When Ba2CuO2Br (R-3m) is calculated with B3LYP, the calculated band gap is 4.22 eV.

We ran rSCAN on TaNb5C3N3 (#189) (superlattice period 2 + 2) and found that its calculated band gap is 0.00 eV.

We ran DFT-PBEsol on MnFeNi2 (#139) and found that its calculated band gap is 0.00 eV.

We ran LDA (VWN) on a two-dimensional (2D) nanosheet of WSSe and found that its calculated band gap is 1.77 eV.